First-principles data

r2SCAN+SOC run on Ru₂AuAl₃ [P4/mmm], (110) face, 8.7 Å slab finished: workfunction = 4.82 eV
rMS-RPBEl run on VPt4Pd2 [C2/m], (100) surface, 8.6 Å film finished: workfunction = 4.68 eV
r2SCAN+rVV10 run on Y₂FeC₂ [C2/m], (001) face, 11.3 Å slab finished: workfunction = 2.35 eV
MS-PBEl run on Ag3Cu2 [P4mm], (110) surface, 8.1 Å film finished: workfunction = 4.27 eV
HSE12s run on Cu₂GeTe₃ [Imm2], (010) face, 12.6 Å slab finished: workfunction = 4.82 eV
HISS run on Fe₈Zn [I4/mmm], (100) face, 8.4 Å slab finished: workfunction = 3.49 eV
HSEsol+SOC run on Hf₂AlB₆, slab cut parallel to the (101̄0) plane, ~9 Å thick ({11-20} of the parent hexagonal lattice), outermost Hf replaced by Ti finished: workfunction = 4.74 eV
HSEsol run on MgPdGa [Pnma], (100) face, 5.8 Å slab finished: workfunction = 3.67 eV
HSE06 run on CoSe2 [Fd-3m], (001) surface, 7.2 Å film finished: workfunction = 5.49 eV
PBEsol run on FePdNi [I4mm], (100) face, 6.5 Å slab finished: workfunction = 4.43 eV
PBEsol run on Hf3Ti2In [Cmmm], (010) surface, 13.2 Å film finished: workfunction = 4.11 eV
r2SCAN+SOC run on Hf₃MoRu₂ [P4/mmm], (110) face, 9.1 Å slab finished: workfunction = 4.41 eV
HSE06 run on Mg₃RhCu₂ [P3̄m1], (101̄0) face, 7.6 Å slab finished: workfunction = 3.76 eV
PBEsol run on Sc3Zn2In [P4/mmm], (110) surface, 11.7 Å film finished: workfunction = 3.94 eV
HSE06 run on ordered W₀.₁Mo₀.₉ [P4/mmm], (101) face, 9.2 Å slab finished: workfunction = 3.72 eV
HSE06 run on Co₂NiCu₃ [P3m1], (112̄0) face, 7.4 Å slab (remark: doubtful) finished: workfunction = 4.31 eV
HSEsol run on ScAsTe, (010) film, about 8 Å thick (on the ordered crystal's own axes), with Bi for the outermost As (remark: doubtful: this k-mesh is coarse for a metal) finished: workfunction = 4.37 eV
PBEsol run on TiPt₂Al₄ [R3̄m], (101̄1) face, 10.9 Å slab finished: workfunction = 4.56 eV
PBEsol run on CaMnRuSi₂ [I4̄m2], (100) face, 4.0 Å slab finished: workfunction = 3.66 eV
r²SCAN run on VO2 [I4/m], (101) surface, 8.1 Å film finished: workfunction = 5.61 eV [expt.: VO2 (P21/c): work function 4.81 eV]
r2SCAN+rVV10 run on La6Co2Pd [P-31m], (11-20) surface, 3.5 Å film finished: workfunction = 2.76 eV
HSE06 run on LaY₄Se₅ [R3̄m], (112̄0) face, 8.1 Å slab finished: workfunction = 2.73 eV
vdW-DF3-opt1 run on fluorite-type PtSn₂, (110) face, 4.6 Å slab (remark: doubtful) finished: workfunction = 4.57 eV
PBEsol run on ZrWMoN₂ [Cc], (010) face, 7.8 Å slab finished: workfunction = 3.44 eV